First-principles data

crystal, case, method, remark, "electronic adsorption energy ΔE_ads, exothermic negative [eV]"
BuPO3H2 adsorbed on amorphous SiO2 with 4.1 OH per nm², molecularly adsorbed at 0.69 per nm², rev-vdW-DF2//r2SCAN+rVV10, "the same calculation in r2SCAN+rVV10 missed its lab check; one small patch, and a learned potential made the glass; the surface is metastable, as it has a lower form", -1.51